First-principles data

Task: estimate the optB86b-vdW result for TaPtS<sub>4</sub> [#10].
Answer: D(E) averaged from about 0.2 eV below to about 0.2 eV above E<sub>F</sub> 0.553 states/eV per atom

Task: estimate the PBEsol result for a two-dimensional (2D) nanosheet of ReWS<sub>2</sub>Se<sub>2</sub> (in the unit cell of NbWS<sub>2</sub>Se<sub>2</sub>).
Answer: theoretical bandgap 0.00 eV

Task: estimate the HSE06@PBE result for GeSiN<sub>2</sub>O [#4] (uniaxial strain ∥ [010]: +1%).
Answer: theoretical lowest direct bandgap 5.224 eV

Q: What does PBE give for M'-YTaO<sub>4</sub> [#13] (ε<sub>biax</sub> = +2% in the (010) plane, all other strains zero)?
A: The strain-induced change in total energy is 12.20 meV atom⁻¹ and the avg. in-plane stress (+ = tension) is 7.428 GPa.